DFT results

CH2OH on Ir(111) in the presence of preadsorbed acac (1.9 ligands/nm²), 1.61 nm² cell, acac: acetylacetonate; r2SCAN+rVV10//rev-vdW-DF2 (remark: the same calculation in rev-vdW-DF2 missed its lab check on clean surfaces); ΔE_f (vs. CH4(g), H2O(g), H2(g)): 0.68 eV
amorphous In2O3, O atom (bonded to 4 In; 2.90 Å from the defect) at an O vacancy (charge +2; the missing O was bonded to 3 In; nearest metals In at 2.3 Å, In at 2.3 Å, In at 2.6 Å, In at 3.0 Å and In at 3.5 Å); LAK on r2SCAN geometries (remark: such values missed their lab check; a learned potential made the glass; includes a lasting rearrangement of the glass); ¹⁷O quadrupole coupling C_Q (eQV_zz/h): -2.65 MHz
a-Al2O3-coated a-InGaZnO4, added F atom (bonded to 2 Al at 1.89 to 1.90 Å and 1 In at 2.40 Å; 0.7 Å into the amorphous Al2O3 from the interface) at an O vacancy with added 2 F (charge 0; 0.5 Å into the amorphous Al2O3 from the interface) in a stack; PBEsol ΔSCF on HSE06 geometries (remark: atoms' shifts narrowly missed their lab check; one small model of the interface; includes a wider rearrangement of the stack; atoms move off their sites); core-level F 1s binding energy (on a scale that puts the mean O 1s line of the amorphous Al2O3 at 531 eV, calibrated to one measured line of each element): 685.97 eV
cubic MgZn7Se8 (space group F-43m), C dopant on a Se site, ordered-alloy host, Wyckoff position 16e, coordinated by 3 Zn and 1 Mg (mean bond length 2.47 Å); HSE06; closest carbon–selenium distance, charge state +2: 1.85 Å; off-center displacement of C (charge state +2): 1.32 Å; closest carbon–selenium distance, charge state +1: 1.97 Å; off-center displacement of C (charge state +1): 1.25 Å; closest carbon–zinc distance, charge state 0: 2.03 Å; off-center displacement of C (charge state 0): 0.16 Å
amorphous Ga2O3, Ga atom (bonded to 6 O at 1.92 to 2.18 Å), quenched structure 8, no defects; r2SCAN with semicore states (remark: such values missed their lab check; a learned potential made the glass); nuclear quadrupole coupling constant C_Q of ⁷¹Ga: 23.5 MHz
loss of one H atom from adsorbed CH3NNH to the Pt(111) surface, leaving CH3NN* and H*; rev-vdW-DF2 (remark: not checked against measurements); reaction energy for separately adsorbed reactants and products: -0.27 eV
cubic Y2O3 (space group Ia-3), Si dopant on an Y site, Y site with 6 O ligands, mean bond length 2.28 Å, net spin moment 1 μB when the charge is 0 and 0 μB when it is -1, metastable geometry at charge -1; HSE06 (remark: one charge is never the lowest (negative U)); ΔQ (0/-1): 2.49 amu^½ Å; largest atomic displacement between the 0 and -1 charge states: 0.15 Å
quartz (SiO2) (space group P3221), Hf–B defect pair (Hf(Si)–B(Si)), charge 0, spin 1/2, about C1 symmetry, nucleus: Si with 4 O at 1.60 to 1.65 Å, 3.02 Å from the atom with the most spin; r2SCAN on HSE06 geometries; local spin population from Voronoi analysis: -0.001 electrons